Calculations on monoclinic Sn<sub>2</sub>Ge<sub>2</sub>Si<sub>9</sub>C (Cm, no. 8) with DFT (r2SCAN) yield a ρ<sub>calc</sub> of 3.772 g cm⁻³, an average nearest-neighbor distance ⟨d<sub>NN</sub>⟩ of 2.275 Å, a cell parameter a of 16.73 Å, a unit-cell parameter b of 3.845 Å, a unit-cell parameter c of 9.530 Å and a conventional unit cell angle β of 111.6 °.
Calculations on rhombohedral Mg<sub>4</sub>Hf<sub>3</sub>ZrCu<sub>3</sub>AgIn<sub>4</sub> (R3m, no. 160) with DFT (r2SCAN) yield a ρ<sub>calc</sub> of 8.059 g cm⁻³, an average nearest-neighbor distance ⟨d<sub>NN</sub>⟩ of 2.872 Å, a cell parameter a of 9.525 Å, a unit-cell parameter c of 11.66 Å, an average distance from Hf to its 14 nearest neighbors of 3.101 Å and an average distance from Zr to its 14 nearest neighbors of 3.135 Å.